Calculations on tetragonal CaHfIr2Al (I-4m2) with r2SCAN yield an interband ε2 (3 eV) of 13 and an interband ε2 (5 eV) of 7.9.

Calculations on tetragonal BiSc4Te3 (I4/mmm) with r²SCAN+rVV10 yield an interband ε2 (3 eV) of 8.5 and an interband ε2 (5 eV) of 8.5.